Simulation summary

InTiPSe5 in C2/m by r2SCAN + spin-orbit coupling -> VB spin splitting 0.00 meV, spin-splitting coefficient αVB 0.00 eV Å, conduction band spin-splitting energy 0.00 meV, CB spin-splitting coefficient α 0.00 eV Å
YScSbSe in R3m by r2SCAN+rVV10 -> product of resistivity and electron mean free path along the least favourable axis 43.3 ×10⁻¹⁶ Ω m², spin polarisation of the current -4 %
Zr2PdAl3 in R-3m, rhombohedral by DFT (r2SCAN) -> average Bader charge of Zr 1.13 e, average Bader charge of Pd -2.64 e, average Bader charge of Al 0.13 e
Pt5InBi in P4/mmm, tetragonal by DFT (r2SCAN) -> bulk modulus 170 GPa
Ba2BiFeS5 in Pnma, orthorhombic by r2SCAN+rVV10 -> zz component of the Ba electric-field-gradient tensor in its principal axis system -2.27 ×10²¹ V/m², EFG asymmetry parameter η at the Ba site 0.79, Ba quadrupolar coupling constant CQ (absolute value) 12.9 MHz, frequency of the uppermost Ba NQR line 7.11 MHz, zz component of the Bi electric-field-gradient tensor in its principal axis system -42.5 ×10²¹ V/m², EFG asymmetry parameter η at the Bi site 0.20
Ti2MoRh in P4/mmm, tetragonal by DFT (r2SCAN) -> elastic stiffness constant C11 297 GPa, elastic stiffness constant C12 166 GPa, elastic stiffness constant C13 129 GPa, elastic stiffness constant C33 342 GPa, elastic stiffness constant C44 64.5 GPa, elastic stiffness constant C66 126 GPa
LaCuZn2Ga in Imm2, orthorhombic by DFT (r2SCAN) -> ratio of absorption cross-section to particle volume for a small sphere suspended in water at wavelengths of 400 to 700 nm 22 μm²/μm³, ratio of absorption cross-section to particle volume for a small sphere suspended in water at wavelengths of 700 to 1350 nm 5.3 μm²/μm³
NbNiTe2 in P21/c by hybrid DFT (HSE06) -> calculated band gap with SOC 0.00 eV
Cs2CeIn2As4 in C2/m by r2SCAN+rVV10 shifted to the HSE06 gap -> calculated absorption threshold measured from the band-gap energy 0.25 eV, direct absorption onset at α = 10 μm⁻¹ 1.80 eV, direct contribution to the absorption coefficient at 589 nm 15 per μm, maximum theoretical PV efficiency for a 0.5-micrometer-thick absorber (direct absorption only) 25.4 %
HfGaSi in Cmcm, orthorhombic by DFT (r2SCAN) -> Fermi-level DOS including spin-orbit effects 0.36 per eV per atom
Mg2ScCr3S8 in R-3m by r2SCAN shifted to the HSE06 gap -> static refractive index n(0) 2.52, electronic dielectric constant 6.33, real refractive index (589 nm) 2.71, birefringence in the long-wavelength limit 0.034, birefringence (λ = 589 nm) 0.039, Abbe number 9.0
LaYIrZn in F-43m by DFT (r2SCAN) -> La–Ir nearest-neighbor distance 3.09 angstrom, Y–Ir nearest-neighbor distance 3.09 angstrom, Y–Zn nearest-neighbor distance 3.09 angstrom